At the PET-MAD-S 1.6 (machine-learned potential) level, HfMgRh4Zn2 [P4/mmm] shows an enthalpy of formation of -0.72 eV per atom.
At the SevenNet-l3i5 (machine-learned potential) level, Zr$_{8}$C$_{4}$O [No. 115] shows an enthalpy of formation of -0.92 eV per atom.
At the PBEsol level, CoRuNi4Zn2C2 [I4/mmm] shows an enthalpy of formation of -0.07 eV per atom.
At the r2SCAN level, CrIr2 [Cmcm] shows an enthalpy of formation of -0.12 eV per atom.
At the PBEsol level, Rb$_{2}$CaSe$_{2}$O$_{8}$ [No. 166] shows an enthalpy of formation of -1.59 eV per atom.
At the rMS-RPBEl level, ordered Sr$_{0.5}$Ca$_{0.5}$CuAs [No. 164] shows an enthalpy of formation of -0.80 eV per atom.
At the PBEsol+D3(BJ) level, AgCu$_{2}$AsSe$_{4}$ [No. 121] (remark: doubtful: it includes the strain energy of another functional's geometry) shows an enthalpy of formation of 0.00 eV per atom.
At the BLYP level, Pd$_{2}$AgSb [No. 123] shows an enthalpy of formation of -0.15 eV per atom.
According to BEEF-vdW, Pd$_{2}$Ni$_{2}$GeTa [No. 99] has an enthalpy of formation of -0.18 eV per atom.
At the LDA level, FeNi4Zn2Sn [P4/mmm] (remark: not the ground state) shows an enthalpy of formation of -0.13 eV per atom.
According to PET-OMAD-S (machine-learned potential), ordered Nb$_{0.8}$Ta$_{0.2}$C [No. 87] has an enthalpy of formation of -0.64 eV per atom.
According to PET-OMat-S (machine-learned potential), ordered GaP$_{0.8}$Sb$_{0.2}$ [No. 160] has an enthalpy of formation of -0.32 eV per atom.
According to HSE06, TiBi [No. 221] (remark: doubtful: it includes the strain energy of another functional's geometry) has an enthalpy of formation of 0.08 eV per atom.
According to r2SCAN, MoPt2Se4STe [Cm] has an enthalpy of formation of -0.34 eV per atom.
At the WC level, Li$_{2}$Ba$_{2}$AsBi [No. 187] (remark: doubtful: it includes the strain energy of another functional's geometry) shows an enthalpy of formation of -0.92 eV per atom.
At the rev-vdW-DF2 level, Y$_{2}$AuCd [No. 225] shows an enthalpy of formation of -0.61 eV per atom.